We ran rev-vdW-DF2 on solid C8H20Sb2 (SMILES C[CH2][Sb]([CH2]C)[Sb]([CH2]C)[CH2]C) (molecular crystal, space group P-1, 2 formula units per primitive cell) (remark: the crystal's bond lengths may be wrong, to judge by measurements) and found that its mean Sb-Sb bond length is 3.035 Å, its mean Sb-C bond length is 2.214 Å, its shortest intermolecular Sb-Sb contact is 3.16 Å, its shortest intermolecular Sb-C contact is 3.77 Å and its shortest intermolecular Sb-H contact is 3.23 Å.